Computed values

| formula | space group | method | result |
|---|---|---|---|
| Sc2FeIrGa4 | Amm2, #38 | DFT-r2SCAN | states at the Fermi level per eV per atom of its element (Sc 3d) 0.68; states at the Fermi level per eV per atom of its element (Fe 3d) 1.01; states at the Fermi level per eV per atom of its element (Ir 5d) 0.42; states at the Fermi level per eV per atom of its element (Ga 4s) 0.025; states at the Fermi level per eV per atom of its element (Ga 4p) 0.24 |
| CuTa2S4 | P3m1 | r2SCAN+rVV10 | wavelength (dip in reflectance) 480 nm; reflectance (dip in reflectance) 31 % |
| Sb2TeSe2 | R-3m, #166 | r2SCAN+rVV10 | electrons per atom (filled shells, Sb 5s) 1.9; band centre from the valence band top (filled shells, Sb 5s) -8.80 eV; electrons per atom (filled shells, Sb 5p) 2.6; electrons per atom (filled shells, Te 5s) 1.8; band centre from the valence band top (filled shells, Te 5s) -11.22 eV; electrons per atom (filled shells, Te 5p) 4.4 |
| Co3Rh | P63/mmc | r2SCAN + spin-orbit coupling | magnetic anisotropy constant 0.14 MJ/m³; magnetic anisotropy energy 0.014 meV per magnetic atom; magnetic anisotropy field 0.22 T; magnetic hardness parameter 0.26; bound on the energy product 247 kJ/m³; spin magnetisation 1.62 T |
| Ca2InBi6 | C2/m, #12 | r2SCAN+rVV10 | states at Fermi level with spin-orbit coupling 0.49 per eV per atom |
| Hf3B2Bi | P63/mmc | DFT-r2SCAN | states at Fermi level with spin-orbit coupling 0.28 per eV per atom |
| Sc4Ni3Pt | R-3m, #166 | DFT-r2SCAN | resistivity times mean free path along worst axis 8.74 ×10⁻¹⁶ Ω m² |
| C21H17NO | P2_1, #4 | r2SCAN+rVV10 | hole mass (along b) 3.1 m_e; hole mass (at 12° from a) 5.8 m_e; hole mass (at 12° from the normal to the ab plane) 13 m_e |